compound; symmetry; method; result
CsCu2NbTe4; Pna2_1, no. 33; r2SCAN+rVV10; "principal EFG component Vzz at the Cs site 2.16 ×10²¹ V/m²; η of the EFG at Cs 0.31; modulus of the cesium nuclear quadrupole coupling e²Qq/h 0.179 MHz; highest NQR transition frequency for Cs 0.038 MHz; principal EFG component Vzz at the Nb site -1.76 ×10²¹ V/m²; η of the EFG at Nb 0.12"
Zr(H2PO4)(PO4)·2H2O; P21; r2SCAN+rVV10; "principal EFG component Vzz at the Zr site 2.77 ×10²¹ V/m²; η of the EFG at Zr 0.50; modulus of the zirconium nuclear quadrupole coupling e²Qq/h 11.8 MHz; highest NQR transition frequency for Zr 3.38 MHz"
CaMgP; I4/mmm, no. 139; r²SCAN; "principal EFG component Vzz at the Ca site -0.15 ×10²¹ V/m²; η of the EFG at Ca 0.00; modulus of the calcium nuclear quadrupole coupling e²Qq/h 0.144 MHz; highest NQR transition frequency for Ca 0.031 MHz; principal EFG component Vzz at the Mg site -0.98 ×10²¹ V/m²; η of the EFG at Mg 0.21"
LaMgInSe3; Cmcm, no. 63; r2SCAN+rVV10; "principal EFG component Vzz at the La site 8.38 ×10²¹ V/m²; η of the EFG at La 0.37; modulus of the lanthanum nuclear quadrupole coupling e²Qq/h 41.7 MHz; highest NQR transition frequency for La 8.82 MHz; principal EFG component Vzz at the Mg site -1.28 ×10²¹ V/m²; η of the EFG at Mg 0.27"
Sr2UO2N2; I4/mmm, no. 139; r²SCAN; "principal EFG component Vzz at the Sr site -9.27 ×10²¹ V/m²; η of the EFG at Sr 0.00; modulus of the strontium nuclear quadrupole coupling e²Qq/h 68.4 MHz; highest NQR transition frequency for Sr 11.4 MHz; principal EFG component Vzz at the U site -12.8 ×10²¹ V/m²; η of the EFG at U 0.00"
La2Rh3PdSb4; P-4m2, no. 115; r²SCAN; "principal EFG component Vzz at the La site -1.32 ×10²¹ V/m²; η of the EFG at La 0.60; modulus of the lanthanum nuclear quadrupole coupling e²Qq/h 6.57 MHz; highest NQR transition frequency for La 1.35 MHz; principal EFG component Vzz at the Pd site 0.40 ×10²¹ V/m²; η of the EFG at Pd 0.00"
CsRbNaSb; P-3m1, no. 164; r2SCAN+rVV10; "principal EFG component Vzz at the Sb site -1.79 ×10²¹ V/m²; η of the EFG at Sb 0.00; modulus of the antimony nuclear quadrupole coupling e²Qq/h 23.5 MHz; highest NQR transition frequency for Sb 7.06 MHz"
ScZrTi; P-3m1, no. 164; r²SCAN; "principal EFG component Vzz at the Sc site -1.20 ×10²¹ V/m²; η of the EFG at Sc 0.00; modulus of the scandium nuclear quadrupole coupling e²Qq/h 6.40 MHz; highest NQR transition frequency for Sc 1.37 MHz; principal EFG component Vzz at the Zr site 4.82 ×10²¹ V/m²; η of the EFG at Zr 0.00"
C16H13Br2NO; P2_1/m, no. 11; r2SCAN+rVV10; "principal EFG component Vzz at the O site 13.6 ×10²¹ V/m²; η of the EFG at O 0.37; modulus of the oxygen nuclear quadrupole coupling e²Qq/h 8.41 MHz; highest NQR transition frequency for O 2.46 MHz; principal EFG component Vzz at the N site -7.26 ×10²¹ V/m²; η of the EFG at N 0.00"
Tl4InBr7; C2/m, no. 12; r2SCAN+rVV10; "principal EFG component Vzz at the In site 13.0 ×10²¹ V/m²; η of the EFG at In 0.21; modulus of the indium nuclear quadrupole coupling e²Qq/h 244 MHz; highest NQR transition frequency for In 40.4 MHz"
C14H11O4Rb; C2/c; r2SCAN+rVV10; "principal EFG component Vzz at the Rb site 3.15 ×10²¹ V/m²; η of the EFG at Rb 0.71; modulus of the rubidium nuclear quadrupole coupling e²Qq/h 10.2 MHz; highest NQR transition frequency for Rb 5.49 MHz"
La7RhPt4; Cm, no. 8; r²SCAN; "principal EFG component Vzz at the Rh site -0.70 ×10²¹ V/m²; η of the EFG at Rh 0.76"